Calculated properties

r2SCAN+rVV10 gives the yttrium selenide YSe3 (C2, No. 5) a shear modulus of 14.5 GPa, a Young's modulus of 38.2 GPa, a Poisson ratio of 0.32, a density of 4.96 g/cm³, a hydrostatic bulk modulus of 33.7 GPa and a universal anisotropy index of 3.5.
r2SCAN meta-GGA gives intermetallic MgTiZn2 (P4/mmm, No. 123) a shear modulus of 51.6 GPa, a Young's modulus of 130 GPa, a Poisson ratio of 0.26, a density of 5.28 g/cm³, a hydrostatic bulk modulus of 88.2 GPa and a universal anisotropy index of 3.4.
r2SCAN meta-GGA predicts that LaRhGa2Si (Imm2) has a shear modulus of 41.1 GPa, a Young's modulus of 110 GPa, a Poisson ratio of 0.33, a density of 7.31 g/cm³, a hydrostatic bulk modulus of 109 GPa and a universal anisotropy index of 0.12.
r2SCAN meta-GGA predicts that intermetallic Ag2Al5 (C2/m, No. 12) has a shear modulus of 40.7 GPa, a Young's modulus of 107 GPa, a Poisson ratio of 0.32, a density of 5.11 g/cm³, a hydrostatic bulk modulus of 98.2 GPa and a universal anisotropy index of 0.73.
r2SCAN+rVV10 predicts that ordered YSb0.5P0.5 (R-3m, No. 166) has a shear modulus of 49.8 GPa, a Young's modulus of 123 GPa, a Poisson ratio of 0.24, a density of 5.29 g/cm³, a hydrostatic bulk modulus of 77.4 GPa and a universal anisotropy index of 0.77.
r2SCAN meta-GGA predicts that UMn4P2 (P42/mnm) has a shear modulus of 67.2 GPa, a Young's modulus of 160 GPa, a Poisson ratio of 0.19, a density of 8.19 g/cm³, a hydrostatic bulk modulus of 84.2 GPa and a universal anisotropy index of 0.19.
r2SCAN+rVV10 predicts that intermetallic SrCa8Bi6 (R-3, No. 148) has a shear modulus of 15.5 GPa, a Young's modulus of 39.8 GPa, a Poisson ratio of 0.29, a density of 5.12 g/cm³, a hydrostatic bulk modulus of 29.1 GPa and a universal anisotropy index of 1.6.
r2SCAN meta-GGA gives the thallium erbium copper sulfide TlEr2Cu3S5 (Cmcm, No. 63) a shear modulus of 34.8 GPa, a Young's modulus of 88.6 GPa, a Poisson ratio of 0.27, a density of 6.77 g/cm³, a hydrostatic bulk modulus of 65.0 GPa and a universal anisotropy index of 0.28.
r2SCAN meta-GGA predicts that ZrTi2Ga5 (I4/mmm) has a shear modulus of 77.7 GPa, a Young's modulus of 191 GPa, a Poisson ratio of 0.23, a density of 6.85 g/cm³, a hydrostatic bulk modulus of 116 GPa and a universal anisotropy index of 0.12.
r2SCAN+U predicts that the barium nickel oxide Ba4NiO6 (R-3c, No. 167) has a shear modulus of 40.1 GPa, a Young's modulus of 103 GPa, a Poisson ratio of 0.29, a density of 6.30 g/cm³, a hydrostatic bulk modulus of 80.8 GPa and a universal anisotropy index of 0.31.
r2SCAN meta-GGA gives the lanthanum cobalt silver carbide La2CoAgC (P4/mmm, No. 123) a shear modulus of 38.5 GPa, a Young's modulus of 100 GPa, a Poisson ratio of 0.30, a density of 7.10 g/cm³, a hydrostatic bulk modulus of 83.9 GPa and a universal anisotropy index of 1.8.
r2SCAN meta-GGA predicts that L21 InCu2La has a shear modulus of 23.9 GPa, a Young's modulus of 65.1 GPa, a Poisson ratio of 0.36, a density of 7.86 g/cm³, a hydrostatic bulk modulus of 79.0 GPa and a universal anisotropy index of 0.91.